Simulation summary

* beta-carborundum, Va_C–N_C complex, 3C polytype, charge 0, spin 1/2, about Cs symmetry, nucleus: C with 4 Si at 1.87 to 2.02 Å, 3.43 Å from the atom with the most spin, mean of 2 alike: hybrid DFT (HSE06) isotropic HFCC for ¹³C 41.4 MHz, dipolar ¹³C hyperfine coupling constant T (A∥ = a_iso + 2T) 4.75 MHz, integrated spin magnetization in the atom's Voronoi volume 0.050 electrons, s-orbital spin population in the atom's PAW sphere 0.006 electrons, atomic p spin population ρ_p (PAW sphere) 0.026 electrons
* C (space group Fd-3m), vacancy of C next to a vacancy of C, charge +1, spin 1/2, about Cs symmetry, nucleus: C with 4 C at 1.54 to 1.56 Å, 2.43 Å from the atom with the most spin, mean of 2 alike, the higher in isotropic coupling's size of 2 such: r2SCAN on HSE06 geometries (remark: may be spin-contaminated; in a test radical the isotropic part was over 25% off the all-electron value) isotropic HFCC for ¹³C 23.1 MHz, dipolar ¹³C hyperfine coupling constant T (A∥ = a_iso + 2T) 3.00 MHz